PBEsol gives the (111) surface of bcc Fe (Im-3m) (8.9 Å film) a γ_surf of 3.2 J/m2. Measurements on Fe (δ, Im-3m) find a mean surface energy of 2.08 J/m² (polycrystal). PBE gives the (11-20) surface of Al2GaSb3 (P3m1) (6.6 Å film) a γ_surf of 0.5 J/m2. PBEsol gives the (110) surface of PtNiSi2 (P4mm) (4.6 Å film) a γ_surf of 1.0 J/m2. LDA (VWN) gives the (11-20) surface of gamma-CMo (10.2 Å film) (remark: doubtful: it includes the strain energy of another functional's geometry) a γ_surf of 3.9 J/m2. r2SCAN+rVV10 predicts that the (1 1 0) surface of AsLiRh2 (Fm-3m) (4.1 Å film) (remark: doubtful: it includes the strain energy of another functional's geometry) has a γ_surf of 1.4 J/m2. MEAM (force field) predicts that the (1 1 0) surface of α-W (4.5 Å film) has a γ_surf of 3.3 J/m2. Experiment gives W (Im-3m) a mean surface energy of 2.9 J/m² (crystal-vapour). LDA gives the (11-20) surface of CdO2Zn (R3m) (10.0 Å film) a γ_surf of 0.9 J/m2. rigid-ion Morse (force field) predicts that the (1 0 0) surface of GeO4Si (Pmn21) (4.2 Å film) has a γ_surf of 2.7 J/m2. PBE predicts that the (11-20) surface of AlAsInSb (P3m1) (19.7 Å film) has a γ_surf of 0.4 J/m2. EAM (force field) predicts that the (0 0 1) surface of Al4Ti (Immm) (14.0 Å film) has a γ_surf of 0.9 J/m2. MACE-MPA-0+D3(BJ) (machine-learned potential) predicts that the (0 0 1) surface of MoSi6W2 (C222) (6.6 Å film) has a γ_surf of 2.6 J/m2. PET-MAD-S 1.6 (machine-learned potential) gives the (11-20) surface of CaCuP (P63/mmc) (8.1 Å film) a γ_surf of 1.3 J/m2. LDA predicts that the (110) surface of rock-salt YN (Fm-3m) (10.3 Å film) (remark: doubtful: it includes the strain energy of another functional's geometry) has a γ_surf of 2.4 J/m2. PBE predicts that the (110) surface of anatase-type SnO2 (I41/amd) (5.7 Å film) (remark: doubtful: it includes the strain energy of another functional's geometry) has a γ_surf of 1.3 J/m2. PET-OMat-S (machine-learned potential) predicts that the (10-10) surface of CNTi2 (R-3m) (5.2 Å film) has a γ_surf of 3.3 J/m2. PBEsol predicts that the (11-20) surface of AgInTe2 (R-3m) (8.4 Å film) has a γ_surf of 0.4 J/m2. PBE predicts that the (110) surface of CsCl-type SiCo (Pm-3m) (17.7 Å film) has a γ_surf of 0.9 J/m2. PBE gives the (101) surface of theta-Al2Cu (I4/mcm) (7.6 Å film) a γ_surf of 1.1 J/m2. PET-OMAD-S (machine-learned potential) gives the (1 0 0) surface of BrHSr (P4/nmm) (8.4 Å film) a γ_surf of 0.5 J/m2. PBE+rVV10L gives the (10-10) surface of hcp Ru (P63/mmc) (9.3 Å film) (remark: doubtful: it includes the strain energy of another functional's geometry) a γ_surf of 3.4 J/m2. LAK gives the (0 0 1) surface of InN2Y (I41/amd) (4.6 Å film) (remark: doubtful: it includes the strain energy of another functional's geometry) a γ_surf of 0.9 J/m2. PBEsol gives the (100) surface of Mn2Sb (P4/nmm) (9.7 Å film) (remark: not the ground state) a γ_surf of 1.5 J/m2. PET-OMat-S (machine-learned potential) gives the (11-20) surface of RhRu (R-3m) (5.3 Å film) a γ_surf of 2.6 J/m2. PBEsol predicts that the (0 1 0) surface of O4TiW (Cmmm) (13.7 Å film) has a γ_surf of 0.8 J/m2. PET-MAD-S 1.6 (machine-learned potential) predicts that the (1 0 0) surface of AsCuSiZr (P4/nmm) (5.5 Å film) has a γ_surf of 1.8 J/m2. PBEsol gives the (0001) surface of InAu3O2 (R-3m) (6.8 Å film) a γ_surf of 0.1 J/m2. PET-MAD-S 1.6 (machine-learned potential) gives the (1 0 0) surface of AlBP2 (C2/m) (11.7 Å film) a γ_surf of 0.7 J/m2. LDA gives the (11-20) surface of AsIMg2 (P3m1) (6.2 Å film) (remark: doubtful: it includes the strain energy of another functional's geometry) a γ_surf of 0.7 J/m2. PBEsol predicts that the (1 0 0) surface of AlAs4Ga4P (I-4m2) (6.0 Å film) has a γ_surf of 0.8 J/m2. PET-OMat-S (machine-learned potential) predicts that the (110) surface of NiCu3 (Pmmm) (8.2 Å film) has a γ_surf of 1.6 J/m2. LDA predicts that the (1 0 0) surface of β-AlGaO3 (C2/m) (6.0 Å film) (remark: doubtful: it includes the strain energy of another functional's geometry) has a γ_surf of 0.7 J/m2. CHGNet 0.3.0 (machine-learned potential) gives the (010) surface of FeB-type YNi (Pnma) (6.1 Å film) a γ_surf of 0.9 J/m2.